Q: What does SCAN give for La2Ag4MgIn (P4/mmm) (remark: doubtful: it includes the strain energy of another functional's geometry)?
A: The energy of mixing ΔE_mix (reference states: LaAg₂In and LaAg₂Mg, both in space group Fm3̄m) is 4.841 meV per atom.